When Y3Zr2N4 (P-3m1) is calculated with mTASK, the DOS near E_F (about ±0.4 eV) is 0.328 states/eV per atom. When Fe substituting for Cu in Pd7Cu (Fm-3m) (1 in 4) is calculated with PBEsol, the lattice parameter a is 7.695 Å, the average distance from the impurity site to the 12 nearest atoms is 2.712 Å and the atomic volume change ΔΩ/Ω_0 is 0.182 %. When Y2Ni2Se(11-20) surface (R-3m, #166) (7.8 Å thick film) is calculated with r²SCAN, the surface energy is 1.37 J/m². When a neutral Bi-on-S antisite defect (Bi_{S}) (site 2 of 3) in Bi3AsS3 (P21/m, #11) (28-atom supercell, referenced to the pure elements) is calculated with r²SCAN, the defect formation energy is 1.87 eV. When Ge replacing Sb (Ge_{Sb}) in Ca2MnSbO6 (C2/m, #12) (site fraction 1/4) is calculated with r²SCAN (remark: not the ground state), the lattice parameter a is 9.384 Å, the unit-cell parameter b is 5.428 Å, the unit-cell parameter c is 5.450 Å, the average distance from the impurity site to the 6 nearest atoms is 1.919 Å and the atomic volume change ΔΩ/Ω_0 is -4.046 %. When Ru substituting for Co in Hf2MnCo3 (R-3m) (1 in 12) is calculated with MACE-MPA-0 (machine-learned potential), the substitution energy is -0.05 eV. We ran r²SCAN on the (10-10) surface of Sc2HfZn6 (P6/mmm) (19.3 Å film) and found that its DOS near E_F (about ±0.2 eV) is 0.746 states/eV per atom. When VPt7 (I4/mmm) is calculated with MS1, the magnetization M is 0.17 μ_B/atom. We ran SevenNet-0 (machine-learned potential) on Sc2Cu2Sn(110) surface (Cmmm, #65) (3.9 Å thick film) and found that its surface energy is 1.31 J/m². We ran r²SCAN on Ti4AuN3 (P63/mmc, #194) and found that its lattice parameter a is 3.000 Å and its unit-cell parameter c is 23.37 Å. When Ta replacing Lu (Ta_{Lu}) in beta-Lu2Si2O7 (site fraction 1/6) is calculated with r²SCAN, the net spin magnetization integrated over the cell is 2 Bohr magnetons. When Ba2Mg6Si3 (P-62m, #189) is calculated with SevenNet-l3i5 (machine-learned potential), the volume is 26.5 Å^3/atom. When Ni substituting for Pt in Ru2PtGa4 (I4/mmm) (1 in 4) is calculated with r²SCAN, the substitution energy is 0.24 eV. When KHBr2(11-20) surface (P63/mmc, #194) (10.2 Å thick film) is calculated with HSEsol, the theoretical band gap is 5.59 eV. We ran PBEsol on Au replacing Co (Au_{Co}) in Fe7Co (Pmmm, #47) (site fraction 1/4) and found that its lattice parameter a is 2.807 Å, its unit-cell parameter b is 3.986 Å, its unit-cell parameter c is 7.989 Å, its average distance from the impurity site to the 8 nearest atoms is 2.537 Å and its atomic volume change ΔΩ/Ω_0 is 2.386 %. When S replacing Te (S_{Te}) (site 1 of 2) in Y4SnPTe2 (P2/m, #10) (site fraction 1/8) is calculated with PBEsol, the substitution energy is -0.54 eV. We ran HSE06 on MoNiCu2(110) surface (P4mm, #99) (7.3 Å thick film) (remark: doubtful: it includes the strain energy of another functional's geometry) and found that its surface energy is 2.08 J/m². We ran LDA on WNi3 (P63/mmc, #194) and found that its DOS near E_F (about ±0.2 eV) is 0.956 states/eV per atom. When VCoGe (F-43m, #216) is calculated with evGW@r2SCAN, the theoretical widest gap in the density of states around E_F is 0.776 eV and the theoretical E_gap (HOMO-LUMO) is 0.776 eV. When a neutral Ni-on-Co antisite defect (Ni_{Co}) in Co2Pt6Ni (Fmmm, #69) (supercell size: 27 atoms) is calculated with r²SCAN, the DOS near E_F (about ±0.4 eV) is 0.797 states/eV per atom, the electron spin polarization in an energy window around E_F is -46.53 %, the net spin magnetization integrated over the cell is 20.81 Bohr magnetons and the max. atomic spin moment m_s is 2.270 Bohr magnetons. When a (101)-cut slab of Pt4AgCu5 (thickness ≈ 8 Å, indexed as {501} in the underlying tetragonal cell, Ru substituted for the outermost Cu) is calculated with HSE06, the magnetization M is 0.14 μ_B/atom. We ran PBEsol on Pd2AsSe(001) surface (P21/c, #14) (14.2 Å thick film) and found that its surface energy is 0.93 J/m². We ran LC-ωPBE on half-Heusler ZrPdGe (F-43m) and found that its theoretical widest gap in the density of states around E_F is 4.505 eV and its theoretical E_gap (HOMO-LUMO) is 4.505 eV. We ran HSE06 on CoPSe(001) surface (P213, #198) (8.3 Å thick film) and found that its theoretical band gap is 1.00 eV. When Mg8Ag2In(010) surface (Imm2, #44) (14.2 Å thick film) is calculated with WC (remark: doubtful), the DOS near E_F (about ±0.2 eV) is 0.465 states/eV per atom. When Rh7In3(110) surface (C2/m, #12) (7.7 Å thick film) is calculated with r²SCAN, the work function is 4.62 eV. We ran r2SCAN+D3(BJ) on a 2D sheet of SnTaVS6 (Cm, #8) (2 ML) and found that its magnetization M is 0.22 μ_B/atom. We ran HISS on NaAg2AsO4(100) surface (I-42m, #121) (7.4 Å thick film) and found that its electron affinity χ is 4.68 eV. We ran PBEsol on a (101)-cut slab of Nb2Co (roughly 10 Å in thickness, outermost Co sites occupied by Fe) and found that its mean nearest-neighbor separation is 2.488 Å, its out-of-plane distance between the outermost atoms is 8.083 Å and its nearest-neighbor distance between a substituted site and the rest of the film is 2.473 Å. When SrCaPtCuAl4 (Pm) is calculated with PBEsol, the DOS near E_F (about ±0.4 eV) is 0.424 states/eV per atom and the ΔE_mix vs. Amm2 Sr2PtCuAl4 and Amm2 Ca2PtCuAl4 is 8.218 meV atom⁻¹. We ran PET-OMat-S (machine-learned potential) on BaNi3 (P63/mmc) and found that its Voigt–Reuss–Hill shear modulus is 28.62 GPa, its Hill-averaged Young's modulus is 75.19 GPa, its single-crystal elastic constant C11 is 165.1 GPa, its single-crystal elastic constant C12 is 57.42 GPa, its single-crystal elastic constant C13 is 21.60 GPa and its single-crystal elastic constant C33 is 102.3 GPa. We ran LDA on KAuCl2(100) surface (C2/m, #12) (16.3 Å thick film) and found that its electron affinity χ is 3.24 eV.